{"formula": "N1 Ti2", "sg": "P4_2/mnm", "case": "migration of the Ge interstitial", "xc": "r²SCAN", "μ(Ge) at the transition state [Bohr magnetons]": 0.0, "relaxation volume at the saddle point [Å³]": 14.9, "shortest Ge-Ti interatomic distance at the saddle point [angstrom]": 2.24, "shortest Ge-N interatomic distance at the saddle point [angstrom]": 2.61}